With DFT (r2SCAN), we obtain for Sc3Ni2Si3 (Cmcm) (remark: metallic, and in good metals electrons carry most of the heat) an electronic thermal conductivity LσT at 300 K (Wiedemann–Franz) of 18 W/mK, a bulk/shear modulus ratio of 1.59, a compressional wave velocity of 7.31 km s⁻¹, a shear sound velocity of 4.28 km s⁻¹, a mean sound velocity vm of 4.74 km s⁻¹, a θD of 565 K and a minimum phonon thermal conductivity of 1.4 W/mK.
With r2SCAN shifted to the HSE06 gap, we obtain for SrCrSeO6 (C2) a principal index of refraction at λ = 589 nm with vibration direction 16° from c of 1.90, an index of refraction at 589 nm along a principal axis tilted 16° from b of 2.08 and a 589 nm refractive index along an indicatrix axis inclined at 24° to a of 2.15.
With DFT (r2SCAN), we obtain for Ba2GaSi3 (Fmmm) a bare plasma frequency ωpl of 3.64 eV, a square root of the mean-square Fermi velocity of 5.35 ×10⁵ m/s, a ρ·λ of 20.9 ×10⁻¹⁶ Ω m², an ωp,min of 2.18 eV, a largest principal plasma frequency of 4.19 eV and a resistivity scaling figure of merit ρλ for the best axis of 16.1 ×10⁻¹⁶ Ω m².
Calculations on FrPtAtO6 (P312) with DFT (r2SCAN) yield an energy separation between the two highest valence bands of 0.05 eV.
Calculations on 197Au Mössbauer spectroscopy of BaSrAuZn (F-43m) with DFT (r2SCAN) yield an Au Mössbauer ΔEQ of 0.00 mm/s.
Calculations on Sc3ZrC2Se2 (P3m1) with DFT (r2SCAN) yield a mean energy of the filled selenium 4p states measured from the Fermi level of -4.12 eV.
Calculations on SnSb4Te7 (P-3m1) with r2SCAN+rVV10 yield a Sn 5s electron count per atom (filled states) of 1.9, a mean energy of the filled tin 5s states measured from the valence band edge of -6.38 eV, a Sn 5p electron count per atom (filled states) of 2.0, a Sb 5s electron count per atom (filled states) of 1.9, a mean energy of the filled antimony 5s states measured from the valence band edge of -9.24 eV and a Sb 5p electron count per atom (filled states) of 2.8.
With r2SCAN+rVV10, we obtain for ε-MoO3 a shear modulus of elasticity of 49.1 GPa, a Young's modulus E of 116 GPa, a Poisson's ratio of 0.18, a density ρ of 4.84 g/cc, a hydrostatic bulk modulus of 41.2 GPa and an AU of 2.8. In experiments on MoO3 (Pnma), the density is 4.632 g/cm³.
With DFT (r2SCAN), we obtain for LuNi4P2 (P42/mnm) a Ni quadrupolar coupling magnitude of 6.07 MHz, a highest zero-field quadrupole resonance frequency of the Ni nuclei of 3.06 MHz, an electric field gradient Vzz at P of 1.78 ×10²¹ V/m² and an asymmetry parameter of the electric field gradient at P of 0.45.
Calculations on Sr2LaInN (P4/mmm) with r2SCAN+rVV10 yield an In 5p electron count per atom (filled states) of 3.0, a mean energy of the filled indium 5p states measured from the Fermi level of -0.80 eV, a N 2p electron count per atom (filled states) of 4.4 and a mean energy of the filled nitrogen 2p states measured from the Fermi level of -2.17 eV.
With r2SCAN+U, we obtain for Li4CoSnO6 (C2) an unsigned on-site spin magnetic moment (Co, w/ SOC) of 1.06 μB.
With DFT (r2SCAN), we obtain for Sc3Zn2Si3 (Cmcm) an interband part of Im ε(ω) at a photon energy of 3 eV of 15 and an interband part of Im ε(ω) at a photon energy of 5 eV of 11.
Calculations on MgNi2In (P4/mmm) with DFT (r2SCAN) yield an interband part of Im ε(ω) at a photon energy of 0.5 eV of 34, an interband part of Im ε(ω) at a photon energy of 0.75 eV of 13, an interband part of Im ε(ω) at a photon energy of 1 eV of 12, an interband part of Im ε(ω) at a photon energy of 1.25 eV of 13, an interband part of Im ε(ω) at a photon energy of 1.5 eV of 13 and an interband part of Im ε(ω) at a photon energy of 2 eV of 9.5.
Calculations on SrMg2Au2Ge2 (R-3m) with DFT (r2SCAN) yield an average volume per atom of 21.8 Å³/atom.
Calculations on Fe3S (I-4) with DFT (r2SCAN) yield a bare plasma frequency ωpl of 1.55 eV, a square root of the mean-square Fermi velocity of 1.88 ×10⁵ m/s, a ρ·λ of 47.2 ×10⁻¹⁶ Ω m², an ωp,min of 1.25 eV, a largest principal plasma frequency of 2.02 eV and a resistivity scaling figure of merit ρλ for the best axis of 31.0 ×10⁻¹⁶ Ω m².
With r2SCAN+rVV10 shifted to the HSE06 gap, we obtain for Rb(NH3)2Br (C2/c) a principal index of refraction at λ = 589 nm with vibration direction 54° from c of 1.60, a real part of the refractive index for E ∥ b at 589 nm of 1.61 and a 589 nm refractive index along an indicatrix axis inclined at 17° to a of 1.62.